First-principles data

a shorted capacitor of polar (Pca21) Hf0.5Zr0.5O2 (001) between W(110) electrodes, 8 cation planes thick, ordered alloy, bcc W strained to fit the film, abrupt single-domain model, polarization counted from cubic fluorite, with 1/2 O added for each outermost cation at its top interface, at the bottom electrode
functional: LDA on r²SCAN+rVV10 geometries
remark: the same calculation in r2SCAN+rVV10 missed its lab check; includes any change in the interface's bonding
Δφ_Bn on switching P from pointing toward the electrode to pointing away from it: -0.30 eV